Simulation summary

[HSE06 ΔSCF on r2SCAN+rVV10 geometries] hydroxylated wurtzite ZnO(0001), with 5.6 bridging OH per nm², surface Zn atom (bonded to 4 O; 1.3 Å below the adsorbate-free surface's top heavy atom; one of 3 alike) beside reacted AlMe3 (split into C2H6Al (on O) and CH3 (on Zn)), coverage 0.92 per nm² (remark: its lab check passed, but had no case like this; the slab has an unscreened polarization field; the slab's own field lowers the top's lines by roughly 0.2 eV against the substrate's; its calibration, in a metal, may not carry over; other products may be lower): core-level Zn 2p3/2 binding energy (from the vacuum level of the adsorbate-free surface, calibrated to one measured line) = 1024.43 eV